Computed values

We ran HSE06, as a correction to r2SCAN+rVV10 on a Zn3TeO4F4(0 1 0) slab (P2/c) (remark: about 0.3 eV more on a face of like energy) and found that its ionization energy (HSE06) is 8.85 eV and its electron affinity χ calculated with HSE06 is 5.37 eV.
When an InSbO2F4(1 0 0) slab (P2_1/c) is calculated with HSE06, as a correction to r2SCAN+rVV10 (remark: from the mean of two faces 1.8 eV apart), the ionization energy (HSE06) is 8.83 eV and the electron affinity χ of the lowest-energy surface calculated with HSE06 is 5.71 eV.